Calculated properties

We ran r²SCAN on Sr₂Cu₂ZrSe₅ (space group C2/m, No. 12) and found that its vibrational Helmholtz energy A_vib at 50 K is 23 meV/atom, its vibrational Helmholtz energy A_vib at 100 K is 17 meV/atom, its vibrational Helmholtz energy A_vib at 200 K is -8 meV/atom, its vibrational Helmholtz energy A_vib at 298 K is -45 meV/atom, its vibrational Helmholtz energy A_vib at 600 K is -201 meV/atom and its vibrational Helmholtz energy A_vib at 1000 K is -467 meV/atom.
When Li2CoCl4 (space group P2/m) is calculated with r²SCAN+U, the vibrational Helmholtz energy A_vib at 50 K is 34 meV/atom, the vibrational Helmholtz energy A_vib at 100 K is 31 meV/atom, the vibrational Helmholtz energy A_vib at 200 K is 15 meV/atom, the vibrational Helmholtz energy A_vib at 298 K is -12 meV/atom, the vibrational Helmholtz energy A_vib at 600 K is -137 meV/atom and the vibrational Helmholtz energy A_vib at 1000 K is -362 meV/atom.
We ran r²SCAN on RbLaW₂O₈ (space group C2/m, No. 12) and found that its vibrational Helmholtz energy A_vib at 50 K is 65 meV/atom, its vibrational Helmholtz energy A_vib at 100 K is 63 meV/atom, its vibrational Helmholtz energy A_vib at 200 K is 51 meV/atom, its vibrational Helmholtz energy A_vib at 298 K is 31 meV/atom, its vibrational Helmholtz energy A_vib at 600 K is -65 meV/atom and its vibrational Helmholtz energy A_vib at 1000 K is -248 meV/atom.
We ran r²SCAN on GaAlN₂ (space group P3m1, No. 156) and found that its vibrational Helmholtz energy A_vib at 50 K is 88 meV/atom, its vibrational Helmholtz energy A_vib at 100 K is 88 meV/atom, its vibrational Helmholtz energy A_vib at 200 K is 83 meV/atom, its vibrational Helmholtz energy A_vib at 298 K is 72 meV/atom, its vibrational Helmholtz energy A_vib at 600 K is 9 meV/atom and its vibrational Helmholtz energy A_vib at 1000 K is -127 meV/atom.
We ran r²SCAN+U on K₂Ni₃F₈ (space group C2/m, No. 12) and found that its vibrational Helmholtz energy A_vib at 50 K is 47 meV/atom, its vibrational Helmholtz energy A_vib at 100 K is 45 meV/atom, its vibrational Helmholtz energy A_vib at 200 K is 32 meV/atom, its vibrational Helmholtz energy A_vib at 298 K is 11 meV/atom, its vibrational Helmholtz energy A_vib at 600 K is -96 meV/atom and its vibrational Helmholtz energy A_vib at 1000 K is -295 meV/atom.
We ran r²SCAN on α-Dy₂S₃ and found that its vibrational Helmholtz energy A_vib at 50 K is 35 meV/atom, its vibrational Helmholtz energy A_vib at 100 K is 31 meV/atom, its vibrational Helmholtz energy A_vib at 200 K is 14 meV/atom, its vibrational Helmholtz energy A_vib at 298 K is -14 meV/atom, its vibrational Helmholtz energy A_vib at 600 K is -141 meV/atom and its vibrational Helmholtz energy A_vib at 1000 K is -369 meV/atom.
We ran r²SCAN on NiCN₂ (space group P6₃/mmc, No. 194) and found that its vibrational Helmholtz energy A_vib at 50 K is 106 meV/atom, its vibrational Helmholtz energy A_vib at 100 K is 105 meV/atom, its vibrational Helmholtz energy A_vib at 200 K is 98 meV/atom, its vibrational Helmholtz energy A_vib at 298 K is 85 meV/atom, its vibrational Helmholtz energy A_vib at 600 K is 15 meV/atom and its vibrational Helmholtz energy A_vib at 1000 K is -128 meV/atom.
We ran r²SCAN+U on hexagonal Rb₂MnF₆ and found that its vibrational Helmholtz energy A_vib at 50 K is 48 meV/atom, its vibrational Helmholtz energy A_vib at 100 K is 44 meV/atom, its vibrational Helmholtz energy A_vib at 200 K is 27 meV/atom, its vibrational Helmholtz energy A_vib at 298 K is 1 meV/atom, its vibrational Helmholtz energy A_vib at 600 K is -119 meV/atom and its vibrational Helmholtz energy A_vib at 1000 K is -334 meV/atom.
We ran r²SCAN on BaRh₂ (space group Fd3̄m, No. 227) and found that its vibrational Helmholtz energy A_vib at 50 K is 17 meV/atom, its vibrational Helmholtz energy A_vib at 100 K is 10 meV/atom, its vibrational Helmholtz energy A_vib at 200 K is -19 meV/atom, its vibrational Helmholtz energy A_vib at 298 K is -61 meV/atom, its vibrational Helmholtz energy A_vib at 600 K is -232 meV/atom and its vibrational Helmholtz energy A_vib at 1000 K is -519 meV/atom.
We ran r²SCAN+rVV10 on Ba₂InTiS₅ (space group Cmc2₁, No. 36) and found that its vibrational Helmholtz energy A_vib at 50 K is 33 meV/atom, its vibrational Helmholtz energy A_vib at 100 K is 29 meV/atom, its vibrational Helmholtz energy A_vib at 200 K is 9 meV/atom, its vibrational Helmholtz energy A_vib at 298 K is -20 meV/atom, its vibrational Helmholtz energy A_vib at 600 K is -154 meV/atom and its vibrational Helmholtz energy A_vib at 1000 K is -390 meV/atom.
When ZnTiNb2O8 (space group P2) is calculated with r²SCAN, the vibrational Helmholtz energy A_vib at 50 K is 69 meV/atom, the vibrational Helmholtz energy A_vib at 100 K is 67 meV/atom, the vibrational Helmholtz energy A_vib at 200 K is 59 meV/atom, the vibrational Helmholtz energy A_vib at 298 K is 44 meV/atom, the vibrational Helmholtz energy A_vib at 600 K is -39 meV/atom and the vibrational Helmholtz energy A_vib at 1000 K is -205 meV/atom.
We ran r²SCAN on NaHgPO₄ (space group Cmcm, No. 63) and found that its vibrational Helmholtz energy A_vib at 50 K is 75 meV/atom, its vibrational Helmholtz energy A_vib at 100 K is 72 meV/atom, its vibrational Helmholtz energy A_vib at 200 K is 59 meV/atom, its vibrational Helmholtz energy A_vib at 298 K is 39 meV/atom, its vibrational Helmholtz energy A_vib at 600 K is -56 meV/atom and its vibrational Helmholtz energy A_vib at 1000 K is -235 meV/atom.
When La₆Sb₄O₁₂Te₃ (space group Fd3̄m, No. 227) is calculated with r²SCAN, the vibrational Helmholtz energy A_vib at 50 K is 45 meV/atom, the vibrational Helmholtz energy A_vib at 100 K is 42 meV/atom, the vibrational Helmholtz energy A_vib at 200 K is 25 meV/atom, the vibrational Helmholtz energy A_vib at 298 K is 0.0 meV/atom, the vibrational Helmholtz energy A_vib at 600 K is -118 meV/atom and the vibrational Helmholtz energy A_vib at 1000 K is -332 meV/atom.
When zircon-type PrVO₄ is calculated with r²SCAN, the vibrational Helmholtz energy A_vib at 50 K is 70 meV/atom, the vibrational Helmholtz energy A_vib at 100 K is 68 meV/atom, the vibrational Helmholtz energy A_vib at 200 K is 58 meV/atom, the vibrational Helmholtz energy A_vib at 298 K is 41 meV/atom, the vibrational Helmholtz energy A_vib at 600 K is -48 meV/atom and the vibrational Helmholtz energy A_vib at 1000 K is -221 meV/atom.
We ran r²SCAN+rVV10 on Al₂BiP (space group I4̄2d, No. 122) and found that its vibrational Helmholtz energy A_vib at 50 K is 43 meV/atom, its vibrational Helmholtz energy A_vib at 100 K is 39 meV/atom, its vibrational Helmholtz energy A_vib at 200 K is 23 meV/atom, its vibrational Helmholtz energy A_vib at 298 K is -2 meV/atom, its vibrational Helmholtz energy A_vib at 600 K is -121 meV/atom and its vibrational Helmholtz energy A_vib at 1000 K is -337 meV/atom.
When CsTl2MnCl5 (space group I4/mcm) is calculated with r²SCAN+U+rVV10, the vibrational Helmholtz energy A_vib at 50 K is 18 meV/atom, the vibrational Helmholtz energy A_vib at 100 K is 9 meV/atom, the vibrational Helmholtz energy A_vib at 200 K is -24 meV/atom, the vibrational Helmholtz energy A_vib at 298 K is -68 meV/atom, the vibrational Helmholtz energy A_vib at 600 K is -248 meV/atom and the vibrational Helmholtz energy A_vib at 1000 K is -546 meV/atom.
When EuGe₃ (space group P6₃/mmc, No. 194) is calculated with r²SCAN, the vibrational Helmholtz energy A_vib at 50 K is 20 meV/atom, the vibrational Helmholtz energy A_vib at 100 K is 14 meV/atom, the vibrational Helmholtz energy A_vib at 200 K is -14 meV/atom, the vibrational Helmholtz energy A_vib at 298 K is -53 meV/atom, the vibrational Helmholtz energy A_vib at 600 K is -216 meV/atom and the vibrational Helmholtz energy A_vib at 1000 K is -492 meV/atom.
We ran r²SCAN+rVV10 on LiSO3Cl (space group C2/m) and found that its vibrational Helmholtz energy A_vib at 50 K is 83 meV/atom, its vibrational Helmholtz energy A_vib at 100 K is 80 meV/atom, its vibrational Helmholtz energy A_vib at 200 K is 67 meV/atom, its vibrational Helmholtz energy A_vib at 298 K is 47 meV/atom, its vibrational Helmholtz energy A_vib at 600 K is -46 meV/atom and its vibrational Helmholtz energy A_vib at 1000 K is -222 meV/atom.
We ran r²SCAN+U on Zn₂MnO₄ (space group P4₃22, No. 95) and found that its vibrational Helmholtz energy A_vib at 50 K is 68 meV/atom, its vibrational Helmholtz energy A_vib at 100 K is 67 meV/atom, its vibrational Helmholtz energy A_vib at 200 K is 59 meV/atom, its vibrational Helmholtz energy A_vib at 298 K is 44 meV/atom, its vibrational Helmholtz energy A_vib at 600 K is -38 meV/atom and its vibrational Helmholtz energy A_vib at 1000 K is -201 meV/atom.
We ran r²SCAN on Li₂SiO₃ (space group Cmc2₁, No. 36) and found that its vibrational Helmholtz energy A_vib at 50 K is 91 meV/atom, its vibrational Helmholtz energy A_vib at 100 K is 90 meV/atom, its vibrational Helmholtz energy A_vib at 200 K is 85 meV/atom, its vibrational Helmholtz energy A_vib at 298 K is 75 meV/atom, its vibrational Helmholtz energy A_vib at 600 K is 12 meV/atom and its vibrational Helmholtz energy A_vib at 1000 K is -124 meV/atom.
When Cu2FeGeSe4 (space group I-42m) is calculated with r²SCAN, the vibrational Helmholtz energy A_vib at 50 K is 28 meV/atom, the vibrational Helmholtz energy A_vib at 100 K is 23 meV/atom, the vibrational Helmholtz energy A_vib at 200 K is 2 meV/atom, the vibrational Helmholtz energy A_vib at 298 K is -31 meV/atom, the vibrational Helmholtz energy A_vib at 600 K is -174 meV/atom and the vibrational Helmholtz energy A_vib at 1000 K is -423 meV/atom.
When 2H-Ge is calculated with r²SCAN, the vibrational Helmholtz energy A_vib at 50 K is 35 meV/atom, the vibrational Helmholtz energy A_vib at 100 K is 32 meV/atom, the vibrational Helmholtz energy A_vib at 200 K is 14 meV/atom, the vibrational Helmholtz energy A_vib at 298 K is -13 meV/atom, the vibrational Helmholtz energy A_vib at 600 K is -140 meV/atom and the vibrational Helmholtz energy A_vib at 1000 K is -367 meV/atom.
We ran r²SCAN+rVV10 on Ba2LaAlTe5 (space group Cmc21) and found that its vibrational Helmholtz energy A_vib at 50 K is 18 meV/atom, its vibrational Helmholtz energy A_vib at 100 K is 10 meV/atom, its vibrational Helmholtz energy A_vib at 200 K is -20 meV/atom, its vibrational Helmholtz energy A_vib at 298 K is -62 meV/atom, its vibrational Helmholtz energy A_vib at 600 K is -235 meV/atom and its vibrational Helmholtz energy A_vib at 1000 K is -525 meV/atom.
We ran r²SCAN on Zn₃MnSe₄ (space group P4̄3m, No. 215) and found that its vibrational Helmholtz energy A_vib at 50 K is 27 meV/atom, its vibrational Helmholtz energy A_vib at 100 K is 23 meV/atom, its vibrational Helmholtz energy A_vib at 200 K is 1 meV/atom, its vibrational Helmholtz energy A_vib at 298 K is -32 meV/atom, its vibrational Helmholtz energy A_vib at 600 K is -175 meV/atom and its vibrational Helmholtz energy A_vib at 1000 K is -425 meV/atom.
When tetragonal Na₃SbS₄ is calculated with r²SCAN, the vibrational Helmholtz energy A_vib at 50 K is 30 meV/atom, the vibrational Helmholtz energy A_vib at 100 K is 26 meV/atom, the vibrational Helmholtz energy A_vib at 200 K is 4 meV/atom, the vibrational Helmholtz energy A_vib at 298 K is -28 meV/atom, the vibrational Helmholtz energy A_vib at 600 K is -169 meV/atom and the vibrational Helmholtz energy A_vib at 1000 K is -416 meV/atom.
We ran r²SCAN+U on NaNi(SO₄)F·2H₂O (space group P2₁/m, No. 11) and found that its vibrational Helmholtz energy A_vib at 50 K is 147 meV/atom, its vibrational Helmholtz energy A_vib at 100 K is 146 meV/atom, its vibrational Helmholtz energy A_vib at 200 K is 138 meV/atom, its vibrational Helmholtz energy A_vib at 298 K is 125 meV/atom, its vibrational Helmholtz energy A_vib at 600 K is 55 meV/atom and its vibrational Helmholtz energy A_vib at 1000 K is -83 meV/atom.
When RbAuO2 (space group Cmcm) is calculated with r²SCAN, the vibrational Helmholtz energy A_vib at 50 K is 50 meV/atom, the vibrational Helmholtz energy A_vib at 100 K is 45 meV/atom, the vibrational Helmholtz energy A_vib at 200 K is 26 meV/atom, the vibrational Helmholtz energy A_vib at 298 K is -2 meV/atom, the vibrational Helmholtz energy A_vib at 600 K is -124 meV/atom and the vibrational Helmholtz energy A_vib at 1000 K is -344 meV/atom.
When Ca₃Cu₂O₄Br₂ (space group I4/mmm, No. 139) is calculated with r²SCAN+rVV10, the vibrational Helmholtz energy A_vib at 50 K is 47 meV/atom, the vibrational Helmholtz energy A_vib at 100 K is 44 meV/atom, the vibrational Helmholtz energy A_vib at 200 K is 31 meV/atom, the vibrational Helmholtz energy A_vib at 298 K is 8 meV/atom, the vibrational Helmholtz energy A_vib at 600 K is -102 meV/atom and the vibrational Helmholtz energy A_vib at 1000 K is -305 meV/atom.
We ran r²SCAN on SrTaO₃ (space group Pnma, No. 62) and found that its vibrational Helmholtz energy A_vib at 50 K is 57 meV/atom, its vibrational Helmholtz energy A_vib at 100 K is 54 meV/atom, its vibrational Helmholtz energy A_vib at 200 K is 42 meV/atom, its vibrational Helmholtz energy A_vib at 298 K is 22 meV/atom, its vibrational Helmholtz energy A_vib at 600 K is -79 meV/atom and its vibrational Helmholtz energy A_vib at 1000 K is -269 meV/atom.
We ran r²SCAN on BaAgSF (space group P4/nmm) and found that its vibrational Helmholtz energy A_vib at 50 K is 26 meV/atom, its vibrational Helmholtz energy A_vib at 100 K is 21 meV/atom, its vibrational Helmholtz energy A_vib at 200 K is -3 meV/atom, its vibrational Helmholtz energy A_vib at 298 K is -38 meV/atom, its vibrational Helmholtz energy A_vib at 600 K is -188 meV/atom and its vibrational Helmholtz energy A_vib at 1000 K is -446 meV/atom.
When SrMg₂WN₄ (space group Pmn2₁, No. 31) is calculated with r²SCAN, the vibrational Helmholtz energy A_vib at 50 K is 71 meV/atom, the vibrational Helmholtz energy A_vib at 100 K is 69 meV/atom, the vibrational Helmholtz energy A_vib at 200 K is 60 meV/atom, the vibrational Helmholtz energy A_vib at 298 K is 44 meV/atom, the vibrational Helmholtz energy A_vib at 600 K is -40 meV/atom and the vibrational Helmholtz energy A_vib at 1000 K is -207 meV/atom.
We ran r²SCAN+U on In₂CrF₆ (space group P1̄, No. 2) and found that its vibrational Helmholtz energy A_vib at 50 K is 44 meV/atom, its vibrational Helmholtz energy A_vib at 100 K is 41 meV/atom, its vibrational Helmholtz energy A_vib at 200 K is 26 meV/atom, its vibrational Helmholtz energy A_vib at 298 K is 2 meV/atom, its vibrational Helmholtz energy A_vib at 600 K is -113 meV/atom and its vibrational Helmholtz energy A_vib at 1000 K is -324 meV/atom.